| crystal | space group | theory | result |
|---|---|---|---|
| YSc3O6 | P2_1/m | r²SCAN | mean net atomic charge of Y from Bader analysis 2.19 e; mean net atomic charge of Sc from Bader analysis 2.08 e; mean net atomic charge of O from Bader analysis -1.41 e |
| PdN2Se | Cmcm | r2SCAN+rVV10 | mean net atomic charge of Pd from Bader analysis 0.19 e; mean net atomic charge of N from Bader analysis -0.01 e; mean net atomic charge of Se from Bader analysis -0.18 e |
| W2Mo5Cr | P2/m | r²SCAN | mean net atomic charge of W from Bader analysis -0.19 e; mean net atomic charge of Mo from Bader analysis 0.00 e; mean net atomic charge of Cr from Bader analysis 0.36 e |
| Ti2Co12P7 | P-6 | r²SCAN | mean net atomic charge of Ti from Bader analysis 1.55 e; mean net atomic charge of Co from Bader analysis 0.11 e; mean net atomic charge of P from Bader analysis -0.64 e |
| Zr4Pd7Ga6 | Im-3m | r²SCAN | mean net atomic charge of Zr from Bader analysis 1.69 e; mean net atomic charge of Pd from Bader analysis -0.95 e; mean net atomic charge of Ga from Bader analysis -0.02 e |
| CsAu2AsS4 | I222 | r2SCAN+rVV10 | mean net atomic charge of Cs from Bader analysis 0.84 e; mean net atomic charge of Au from Bader analysis 0.12 e; mean net atomic charge of As from Bader analysis 1.13 e; mean net atomic charge of S from Bader analysis -0.55 e |
| Cs3KAu2Sb2 | Pm | r2SCAN+rVV10 | mean net atomic charge of Cs from Bader analysis 0.71 e; mean net atomic charge of K from Bader analysis 0.77 e; mean net atomic charge of Au from Bader analysis -0.71 e; mean net atomic charge of Sb from Bader analysis -0.74 e |
| Pr3Rh4Pb13 | Pm-3n | r²SCAN | mean net atomic charge of Pr from Bader analysis 1.49 e; mean net atomic charge of Rh from Bader analysis -0.74 e; mean net atomic charge of Pb from Bader analysis -0.12 e |
| ScZr2Ti3N6 | C2/m | r²SCAN | mean net atomic charge of Sc from Bader analysis 1.77 e; mean net atomic charge of Zr from Bader analysis 2.02 e; mean net atomic charge of Ti from Bader analysis 1.84 e; mean net atomic charge of N from Bader analysis -1.89 e |
| Ba2Ga | Pnma | r²SCAN | mean net atomic charge of Ba from Bader analysis 0.95 e; mean net atomic charge of Ga from Bader analysis -1.91 e |
| Ti4Pd2Zn | R-3m | r²SCAN | mean net atomic charge of Ti from Bader analysis 0.74 e; mean net atomic charge of Pd from Bader analysis -1.41 e; mean net atomic charge of Zn from Bader analysis -0.14 e |
| cryolite-type Na3CuF6 | - | r²SCAN | mean net atomic charge of Na from Bader analysis 0.91 e; mean net atomic charge of Cu from Bader analysis 1.75 e; mean net atomic charge of F from Bader analysis -0.75 e |
| Nb2RuPtSn2 | I-42d | r²SCAN | mean net atomic charge of Nb from Bader analysis 1.31 e; mean net atomic charge of Ru from Bader analysis -1.31 e; mean net atomic charge of Pt from Bader analysis -1.75 e; mean net atomic charge of Sn from Bader analysis 0.23 e |
| YSc2Pd9 | P4/mmm | r²SCAN | mean net atomic charge of Y from Bader analysis 1.73 e; mean net atomic charge of Sc from Bader analysis 1.67 e; mean net atomic charge of Pd from Bader analysis -0.56 e |
| CaBiO2F | P2_1/m | r²SCAN | mean net atomic charge of Ca from Bader analysis 1.65 e; mean net atomic charge of Bi from Bader analysis 1.80 e; mean net atomic charge of O from Bader analysis -1.29 e; mean net atomic charge of F from Bader analysis -0.87 e |
| Pd2PtSi | Fmmm | r²SCAN | mean net atomic charge of Pd from Bader analysis -0.22 e; mean net atomic charge of Pt from Bader analysis -0.80 e; mean net atomic charge of Si from Bader analysis 1.24 e |